Calculations on NaPtGe3 (space group I4mm) with r2SCAN with spin-orbit coupling yield a mean spin splitting at the Fermi level in r2SCAN of 149 meV.
With r2SCAN with spin-orbit coupling, we obtain for PbTaS2 (space group P-6m2, No. 187) a mean spin splitting at the Fermi level in r2SCAN of 125 meV.
With r2SCAN with spin-orbit coupling, we obtain for LiAgBi (space group P-6m2, No. 187) a mean spin splitting at the Fermi level in r2SCAN of 130 meV.
Calculations on La2NiOsSi6 (space group P4mm, No. 99) with r2SCAN with spin-orbit coupling yield a mean spin splitting at the Fermi level in r2SCAN of 59 meV.
With r2SCAN with spin-orbit coupling, we obtain for PdSbPo (space group R3, No. 146) a mean spin splitting at the Fermi level in r2SCAN of 107 meV.
Calculations on YPtPb (space group P-62m, No. 189) with r2SCAN with spin-orbit coupling yield a mean spin splitting at the Fermi level in r2SCAN of 59 meV.
With r2SCAN with spin-orbit coupling, we obtain for LiPt2Bi3 (space group R3m) a mean spin splitting at the Fermi level in r2SCAN of 168 meV.
Calculations on TlPtSe (space group P213, No. 198) with r2SCAN with spin-orbit coupling yield a mean spin splitting at the Fermi level in r2SCAN of 46 meV.